Computed values

Within LDA, a neutral vacancy on the S sublattice (next to 1 Mo and 2 V) in a sheet of MoVS₄ (36-atom cell, from the pure elements) (remark: doubtful: it includes the strain energy of another functional's geometry) is found to have an E_form of 2.20 eV.
Within r²SCAN, the (010) surface of V3W2Mo3 (Immm) (10.9 Å film) is found to have a workfunction of 4.74 eV.